Computed values

formula, symmetry, method, calculated density [g/cc], mean NN distance [angstrom], unit cell dimension a [angstrom], lattice parameter b [angstrom], unit-cell parameter c [angstrom], lattice parameter β (conventional cell) [°]
In5GaAlAsSb6, "Cm, no. 8", r²SCAN, 5.422, 2.697, 32.23, 4.504, 6.353, 101.3